First-principles data

We ran r²SCAN on Hf3W2Tc4Zn in P4mm and found that its magnetization M is 0.00 μ_B/atom.
We ran r²SCAN on AlCoFeTa in F-43m, no. 216 and found that its theoretical density is 10.29 g/cc, its formation energy with respect to competing phases is 15 meV atom⁻¹, its cohesion energy is 5.61 eV atom⁻¹ and its Fermi-level density of states is 0.26 per eV per atom.
We ran PBEsol on Mn<sub>3</sub>VTiZr in P6<sub>3</sub>mc, no. 186 and found that its formation enthalpy is -0.20 eV atom⁻¹.
We ran HSE06 on NH4Mo2F13 in C2 and found that its computed E<sub>g</sub> (direct) is 5.02 eV.
When In<sub>2</sub>Cu<sub>2</sub>O<sub>5</sub> in Pna2<sub>1</sub>, no. 33 is calculated with r2SCAN+U, the stabilisation energy of spiral magnetic order with respect to the lowest-energy collinear order is 0.0 meV per magnetic atom, the canting angle from collinear alignment of the spin spiral's closest spins that rotate relative to each other is 0.00 deg and the magnitude of the spin-spiral wave vector q is 0 ° per nm.
When ZnBaSbTe<sub>4</sub> in C2, no. 5 is calculated with r²SCAN, the theoretical density is 5.33 g/cc, the formation energy with respect to competing phases is 61 meV atom⁻¹ and the cohesion energy is 2.93 eV atom⁻¹.
We ran r2SCAN+rVV10 on ZrF<sub>4</sub> in Cmcm, no. 63 (nonmagnetic calculation) and found that its theoretical density is 4.17 g/cc and its cohesion energy is 5.87 eV atom⁻¹. As measured, ZrF4 (C2/c) has a density of 4.66 g/cm³ (X-ray) and a cohesive energy of 5.85 eV per atom (heats of formation).
When AlF3 in Pm-3m is calculated with r²SCAN, the electronic contribution to the dielectric constant from r2SCAN is 1.85.
When Ge<sub>2</sub>ON<sub>2</sub> in C2/c, no. 15 is calculated with r²SCAN, the bulk modulus B<sub>0</sub> is 58 GPa.
We ran r²SCAN on Rb2SrTc2O5F2 in I4/mmm and found that its V/N is 14.5 Å3/atom.
When CdCu<sub>3</sub>As<sub>4</sub> in I-42m, no. 121 is calculated with r2SCAN+rVV10, the computed band-gap energy is 0.00 eV.
We ran r²SCAN on Fe3H in I4/mmm and found that its G is 73 GPa and its elastic modulus (E) is 193 GPa.
We ran r²SCAN on MoSe in C2/m, no. 12 and found that its formation enthalpy is -0.52 eV atom⁻¹. In experiments on Mo6Se6 (phase not stated), the formation enthalpy is -478.4 kJ/mol (298 K, fluorine combustion calorimetry).
When V2MnB2 in P4/mbm is calculated with r²SCAN, the bulk modulus B<sub>0</sub> is 297 GPa.
When the (10-14) ScSmS<sub>2</sub> surface in R-3m, no. 166 is calculated with r²SCAN, the workfunction is 2.50 eV.
We ran r²SCAN on VCrCoCaSe<sub>6</sub> in P1, no. 1 (remark: the magnetic order is undecided) and found that its magnetization M is 0.41 μ_B/atom.
We ran r²SCAN on Nb<sub>2</sub>MgN<sub>4</sub> in Fd-3m, no. 227 and found that its magnetization M is 0.00 μ_B/atom.
When ZrNbWN5 in Cmc21 is calculated with r²SCAN, the magnetization M is 0.00 μ_B/atom.
When Sn2O(SeO3) in C2/m is calculated with r2SCAN+rVV10, the theoretical density is 5.37 g/cc, the formation energy with respect to competing phases is 554 meV atom⁻¹ and the cohesion energy is 4.12 eV atom⁻¹.
When AsTeCl in R3m, no. 160 is calculated with HSE06, the computed band-gap energy is 1.75 eV.
When TiAl<sub>2</sub>Te<sub>5</sub> in P6<sub>3</sub>/mmc, no. 194 is calculated with r2SCAN+rVV10, the theoretical density is 5.62 g/cc, the formation energy with respect to competing phases is 118 meV atom⁻¹, the cohesion energy is 3.64 eV atom⁻¹ and the Fermi-level density of states is 0.38 per eV per atom.
When NiRh3Al4 in I4/mmm is calculated with r²SCAN, the magnetization M is 0.00 μ_B/atom.
When Mo<sub>2</sub>SiO<sub>5</sub> in I4<sub>1</sub>/amd, no. 141 is calculated with r²SCAN, the V/N is 12.4 Å3/atom.
We ran r2SCAN+rVV10 on CuPtS2 in P-4m2 and found that its formation enthalpy is -0.39 eV atom⁻¹.